{"compound": "MoIn23Se30S6", "space_group": "No. 8", "method": "r2SCAN+rVV10", "shear modulus [GPa]": 15, "Young's modulus [GPa]": 40}